Crystal & Space group & System & Functional & Result \\
\hline
AlB2-type titanium diboride & - & +1.2% strain applied along the [1$\bar{1}$00] axis & r2SCAN & density of states within about 0.2 eV of the Fermi level 0.123 states/eV per atom; Drude plasma energy (mean over directions) 3.620 eV; resistivity times mean free path, ρλ (mean over directions) 23.52 10⁻¹⁶ Ω m²; energy relative to the unstrained cell 2.449 meV/atom; uniaxial stress, positive in tension 7.634 GPa \\
B2 ruthenium aluminide & Pm$\bar{3}$m & at 5 gigapascals & PBE & density of states within about 0.2 eV of the Fermi level 0.786 states/eV per atom; mean Fermi velocity 5.605 10⁵ m/s; Drude plasma energy (mean over directions) 7.846 eV; resistivity times mean free path, ρλ (mean over directions) 5.532 10⁻¹⁶ Ω m² \\
Al$_2$Nb$_3$W$_3$ & R32 & - & PBEsol & density of states within about 0.2 eV of the Fermi level 0.926 states/eV per atom; shear modulus (Hill average) 99.08 GPa; Young's modulus (Hill average) 257.6 GPa; elastic constant C11 341.6 GPa; elastic constant C12 137.9 GPa; elastic constant C13 164.4 GPa \\
CNbV & P3m1 & in the unit cell of TaNbC & LDA+SOC & density of states within about 0.2 eV of the Fermi level 0.713 states/eV per atom \\